Tl2Ga2S3Te (space group #156); rVV10; theoretical band gap 0.20 eV